Computed values

[r2SCAN] HfPd2Au in P4/mmm, (110)-oriented surface, d_slab = 12.1 Å: average nearest-neighbor distance = 2.746 angstrom, extent of the slab's atomic coordinates along the surface normal = 9.988 angstrom, smallest interatomic separation = 2.680 angstrom